Compound; System; Functional; Remark; net number of Si atoms deposited per unit area per cycle at 200 °C [atoms/nm²]; net number of Ti atoms deposited per unit area per cycle at 200 °C [atoms/nm²]
thermal ALD of Ti5Si3 on Si/Ti-terminated Ti5Si3(0001) from TiCpCl3, then SiCl4, then H2; doses: 10 Pa for 2 s then 100 Pa for 10 s then 100 Pa for 10 s, with 5 s purges; a mean-field microkinetic model on rev-vdW-DF2 (worse than guessing on published processes); "this model missed its lab check; the model has no sink for the precursor's carbon, so any that stays limits growth; some by-products' volatility is assumed; no growth of Ti5Si3; that may be false, as this functional puts deposition too far uphill"; -0.059; -0.098